Simulation summary

a MgZnSSe(11-20) slab (P3m1) (10.1 Å film) was studied in RPBE+D3, where its electron affinity equals 3.42 eV.

Within PBE0@PBE, a Na2CdSnSe4(010) slab (C2/m) (9.9 Å film) is found to have an electron affinity of 3.89 eV.

a t-ZrO2(100) slab (14.3 Å film) was studied in DFT-r2SCAN, where its electron affinity equals 2.02 eV. Experimentally, ZrO2 (phase not stated) has an electron affinity of 2.5 eV.

Within PBE+D3(BJ), a sheet of ZrSnS4 (P2/m) (4 layers) is found to have an electron affinity of 6.39 eV.